Calculated properties

HSE06 predicts that Dy on Mg's site in Mg3MoN4 in Pmn21 (site 2a at 0 0.16 0) (remark: further charges may be stable; 4f levels left out) has a (0/+) level relative to the valence band maximum of 3.46 eV and a (0/+) level's depth below the conduction band minimum of 0.80 eV.

r2SCAN+rVV10 with HSE06 band edges predicts that the V_K defect in Sn2PaK3S6 in C2/m, No. 12 (Wyckoff position 4g (0, 0.32, 0)) has a (−/0) level relative to the valence band maximum of 0.02 eV and a (−/0) level's depth below the conduction band minimum of 2.04 eV.

HSE06 predicts that the Si_N–Ge_Si complex in beta-silicon nitride (remark: some electrons of Ge_Si–Si_N(-3) may be the host's own; Ge_Si–Si_N can rearrange into a lower defect) has a (3−/−) level relative to the valence band maximum of 5.44 eV and a (3−/−) level's depth below the conduction band minimum of 0.34 eV.

HSE06 gives the V_Ge–Sb_Si complex in zinc-blende SiGe (ordered mixed crystal) (remark: Sb_Si–v_Ge(-1) can rearrange into a lower defect; Sb_Si–v_Ge(-2) can rearrange into a lower defect; Sb_Si–v_Ge can rearrange into a lower defect) a (2−/−) level relative to the valence band maximum of 1.01 eV and a (2−/−) level's depth below the conduction band minimum of 0.08 eV.

HSE06 predicts that Al on Ti's site in Mg4TiN4 in P-1 (remark: further charges may be stable) has a (−/0) level relative to the valence band maximum of 0.79 eV and a (−/0) level's depth below the conduction band minimum of 1.99 eV.

r2SCAN with HSE06 band edges predicts that interstitial Zn in SrZnF4 in I41/a (remark: further charges may be stable) has a (0/2+) level relative to the valence band maximum of 5.38 eV and a (0/2+) level's depth below the conduction band minimum of 2.22 eV.

r2SCAN with HSE06 band edges predicts that the Co_i defect in ceria (CeO2) (remark: further charges may be stable) has a (3+/4+) level relative to the valence band maximum of 0.59 eV, a (3+/4+) level's depth below the conduction band minimum of 2.92 eV, a (2+/3+) level relative to the valence band maximum of 0.74 eV and a (2+/3+) level's depth below the conduction band minimum of 2.77 eV.

r2SCAN with HSE06 band edges gives N on S's site in Cu2HgSiS4 in Pmn21 (site 2a at 0 0.36 0.09) (remark: further charges may be stable) a (−/0) level relative to the valence band maximum of 0.52 eV and a (−/0) level's depth below the conduction band minimum of 1.12 eV.

HSE06 predicts that the La_Ca defect in tilasite (CaMgAsO4F) has a (−/+) level relative to the valence band maximum of 5.24 eV and a (−/+) level's depth below the conduction band minimum of 1.08 eV.

PBE0 gives the V_Al–C_N complex in aluminum nitride (AlN) (remark: C_N–v_Al(-4) may not be converged; C_N–v_Al can rearrange into a lower defect) a (4−/3−) level relative to the valence band maximum of 5.09 eV.

HSE06 predicts that the V_O–Mg_Si complex in alpha-quartz silica (remark: the host may rearrange around Mg_Si–v_O(+2); a lower state of Mg_Si–v_O(+2) may be missing; Mg_Si–v_O(+2) may not be converged) has a (+/2+) level relative to the valence band maximum of 0.82 eV and a (+/2+) level's depth below the conduction band minimum of 6.96 eV.

HSE06 predicts that the S_W defect in tungsten sulfoselenide (WSeS) in P-3m1, No. 164 has a (−/0) level relative to the valence band maximum of 0.86 eV and a (−/0) level's depth below the conduction band minimum of 0.53 eV.